First-principles data

crystal, symmetry, case, method, remark, result
thermal ALD process for NbSi2 with NbI5 as the first precursor and SiH2I2 as the second reactant on Si-terminated NbSi2(10-12), -, "doses: 10 Pa for 2 s then 100 Pa for 10 s, with 5 s purges", a mean-field microkinetic model on rev-vdW-DF2 (worse than guessing on published processes), "this model missed its lab check; saturation is unsure, as dense layers rebuild the surface; etching; that may be false, as this functional puts deposition too far uphill; the amount may depend on the film's assumed reach", net growth per cycle of niobium at a deposition temperature of 200 °C -5.0 atoms/nm²; net growth per cycle of silicon at a deposition temperature of 200 °C -10 atoms/nm²; net growth per cycle of niobium at a deposition temperature of 300 °C -5.0 atoms/nm²; net growth per cycle of silicon at a deposition temperature of 300 °C -10 atoms/nm²; net growth per cycle of niobium at a deposition temperature of 400 °C -5.0 atoms/nm²; net growth per cycle of silicon at a deposition temperature of 400 °C -10 atoms/nm²
4-cation-layer rutile (P42/mnm) TiO2(110) slab in vacuum, -, "2×1 supercell, 2 H2O adsorbed on each surface per 38 Å² cell", r2SCAN+rVV10, not checked against measurements, cation Bader charge averaged over cation layer 1 on both sides (layer 1 = outermost) 2.34 e; cation Bader charge averaged over cation layer 2 on both sides (layer 1 = outermost) 2.35 e
"Si-doped InGaZnO4 (R3m, 25% of Zn sites substituted, 3.1×10²¹ cm⁻³)", -, "gallium and zinc occupying different crystal layers, neutral dopant superlattice, r2SCAN cell parameters of the undoped host, SOC excluded", HSE06 on r2SCAN geometries, not checked against measurements; the valence band edge is ill-defined, shift caused by doping in the lowest of the levels split from the top of the valence band -1.117 eV; Bloch spectral weight of the lowest level of the split VBM 17 %; Ev(doped) − Ev(undoped) for the second-lowest sublevel of the split edge -0.332 eV; second-lowest-sublevel spectral weight of the split valence band edge Ev 23 %
gas-phase reaction HfI4 + HOSiH2OSiH2OH → Hf(OSiH2OSiH2OH)I3 + HI, -, path: proton relay through the neighboring OH; second reactant: a molecular model of a pair of neighbouring silanols; surface modeled: silica, r2SCAN-D4//ωB97X-D3(BJ), not checked against measurements; the direct proton transfer may be lower, singlet TS enthalpy at 298 K with respect to the isolated reactants (step 2 of 2) -60.7 kJ mol⁻¹
amorphous Ga-Zn-O with Ga:Zn = 1:1, -, "36 Ga atoms, quenched structure 1, no defects", DFT-r2SCAN, not checked against measurements; a learned potential made the glass, "mean Ga 1s core-level binding-energy shift in the initial-state approximation for the 30 sites bonded to 4 O, with respect to the mean of all Ga sites 0.01 eV; mean Ga 1s core-level binding-energy shift in the initial-state approximation for the 6 sites bonded to 5 O, with respect to the mean of all Ga sites -0.06 eV"
a-SiO2 (4.1 OH/nm²), -, "reaction O-[C4H12NSi]* + CoCp2 → O-Co(C5H5)* + [C4H12NSi]C5H5 (CoCp2 = bis(cyclopentadienyl)cobalt) at a full inhibitor layer of bis(dimethylamino)dimethylsilane (bound by SiMe2(NMe2)2 + H* → SiC4H12N* + C2H7N; 2.1 per nm²), 1.45 nm² supercell", optB88-vdW//r2SCAN+rVV10, "not checked against measurements; from a constrained structure, not a true saddle; its electronic state is in doubt; one patch of a glass that a learned potential made; the slab has a lower form", TS energy relative to separated reactants 3.50 eV; Ea from the adsorbed state 4.48 eV
clean 2×2-reconstructed AlN(0001) with aluminum adatoms, -, "reaction H2(g) → H* + H* (dissociative adsorption; H goes to the Al rest atom and H to the Al adatom) at an adatom and the nearest rest atom (bare Al and bare Al), 1.00 nm² supercell", r2SCAN+rVV10, not checked against measurements, reactant adsorption energy (negative if bound) -0.31 eV; relative energy of the product (non-interacting reactants taken as zero) -1.49 eV
diamond cubic Si, Fd-3m, "nearest-neighbor Sb_Si–V_Si pair, charge -2, spin 1/2, about D3d symmetry, nucleus: Si with 4 Si at 2.36 to 2.39 Å, 2.39 Å from the atom with the most spin, mean of 6 alike", PBEsol on HSE06 geometries, probably depends on the cell's size; sensitive to the k-mesh, net spin within the atom's Voronoi cell 0.018 electrons
[Co(HPO4)(H2O)5]⁰(aq), -, "octahedral, quartet, ligand bound by 1 phosphoryl O, protonated at phosphoryl O; ligand, in any protonation state: phosphate", B3LYP-D4/C-PCM with 12 explicit outer waters, -, dav(Co–O_phosphoryl) 2.097 Å; mean Co–O(H2O) bond length 2.151 Å; no. of H-bonds donated to outer H₂O 8; number of hydrogen bonds accepted from outer-sphere water molecules 8
the gas-phase reaction PCl2I → PCl2 + I, -, -, a collision-limit estimate on PBE0-D3(BJ), not checked against measurements, "log10 k∞ (s⁻¹), upper bound, 200 °C -4.3; log10 k∞ (s⁻¹), upper bound, 300 °C -0.8; log10 k∞ (s⁻¹), upper bound, 400 °C 1.7"
bare Ru(0001) slab, -, "tetrakis(dimethylamido)hafnium adsorbed on a full inhibitor layer of ethanethiol (bound by EtSH → C2H5S* + ½ H2; 6.3 per nm²), less one molecule per cell,, surface cell area 1.57 nm², p = 10 Pa", transition-state theory on r2SCAN+rVV10, not checked against measurements; with estimated vibrations, "log10 of the equilibrium site occupancy (fraction of sites) by the intact molecule at 250 °C, neglecting reactions -9.8"
amorphous MoO3 with 4.1 OH per nm² (a model of molybdenum's native oxide), -, "reaction C2H5O* → C2H4O + H* at a full inhibitor layer of ethanol (bound by EtOH + OH* → C2H5O* + H2O; 3.4 per nm²), 1.46 nm² cell", transition-state theory on HSE06-D3(BJ)//r2SCAN+rVV10, "r2SCAN+rVV10 missed its lab check on layers' densities and losses; an upper limit; from a constrained structure, not a true saddle; one patch of a glass that a learned potential made; with estimated vibrations", Arrhenius activation energy in the forward direction at 250 °C 1.18 eV; log10 of the first-order rate constant of the forward reaction in s⁻¹ at 250 °C 2.1
the aqueous cleavage of the Ge-Si bond of Ge(OSiH3)(SiH3)2-SiH3 (a cluster model of SiGe under its native oxide) by HF2⁻, -, "3 further explicit waters, etchant at 1 mol/L, associative path", ωB97M-V/C-PCM//B3LYP-D4, this method missed its lab check; the change with temperature is unreliable; ωB97M-V's barriers for Ge and SiGe are far above those from measured etch rates, log10 of the reaction rate per bond in 1/s from the Eyring equation at 80 °C with 1 M etchant -10.7
gas-phase dissociation GePhCl3⁻ → GeCl3 + Ph⁻, -, -, ωB97M-V//ωB97X-D3(BJ), not checked against measurements, dissociation energy (T = 0 K) 3.95 eV
the gas-phase dissociative ionization e⁻ + SiCl3(Me-amd) → SiCl3 + Me-amd⁺ (rearranged) + 2 e⁻, -, "Me-amd: N,N'-dimethylacetamidinato", ωB97M-V//ωB97X-D3(BJ), not checked against measurements, thermochemical onset at 0 K 12.59 eV
anatase-type TiO2 doped with 1 Ti-site Ba and 2 O-site F per 8 formula units, -, "space group P-42m, lowest-energy configuration sampled, fully relaxed at zero pressure", DFT-PBEsol, not checked against measurements, "min. optical phonon freq. at Γ (24 atoms/cell, no NAC) 56 1/cm; maximum optical phonon frequency at Γ (24-atom cell, LO–TO splitting neglected) 814 1/cm"